r2SCAN+rVV10 run on Ni(111) on Al-ended Ti2AlN(0001) (211 MAX structure) finished: interfacial distance = 2.00 Å
r2SCAN+rVV10 run on Co(0001) on Sn-ended SrSnO3(010) (orthorhombic perovskite structure) finished: interfacial distance = 1.45 Å
r2SCAN+rVV10 run on Ir(001)–KCl(110) interface finished: interfacial distance = 2.51 Å
r2SCAN+rVV10 run on W(110)–Sr2TiO4(001) interface (remark: the interface didn't stay intact) finished: interfacial distance = 2.29 Å
r2SCAN+rVV10 run on CuPd(110)–BaO-terminated BaZrO3(001) interface finished: interfacial distance = 2.42 Å
r2SCAN+rVV10 run on Au(111)–CaCO3(10−14) interface finished: interfacial distance = 2.56 Å
r2SCAN+rVV10 run on Ta(110) on Li2O(111) (antifluorite structure) finished: interfacial distance = 2.91 Å
r2SCAN+rVV10 run on Cu(001)–La2SiO5(−101) interface finished: interfacial distance = 1.83 Å